Calculated properties

Compound, Symmetry, Method, Lattice parameter a [angstrom], c-axis lattice parameter [angstrom]
Li3Ag2CrF8, R-3m, PBE+U, 6.255, 16.53